Crystal  Symmetry  System  Functional  Remark  Result  measured
TaNbGe4  P2  -  PET-MAD-S 1.6 (machine-learned potential)  -  bulk modulus B 139 GPa  -
Pb2Sn2Se3S  I4/mmm  at 0.5 GPa  DFT (PBE)  -  V/N 28 A^3/atom  -
Pd2NBr  P42  -  DFT (PBE)  -  formation enthalpy 0.4 eV/atom  -
tantalum vanadium nitride TaVN₂  P6̄m2  under biaxial strain of -2% in the (0001) plane  PET-OMAD-S (machine-learned potential)  -  V/N 9 A^3/atom  -
CsRbClI  P4mm  -  MACE-MPA-0 (machine-learned potential)  -  elastic constant C44 2.49 GPa; VRH Poisson's ratio 0.270; v_L (polycrystal) 1.994 km/s; polycrystalline transverse sound velocity 1.120 km/s; Debye temperature Θ_D from the average sound velocity 101.1 K  -
Pb4SSe3  P4/mmm  -3% uniaxial strain along [001]  DFT (PBEsol)  without LO-TO splitting  highest optical phonon frequency at Γ 204 1/cm  -
ordered PtGe₀.₃₇₅Si₀.₆₂₅  Pm  -  DFT (PBE)  -  V/N 16 A^3/atom  -
ZnO (zinc(II) oxide)  P6₃mc  -  hybrid DFT (HSE06)  -  calculated electronic band gap 2.3 eV  ZnO (wurtzite, P63mc): band gap = 3.37 eV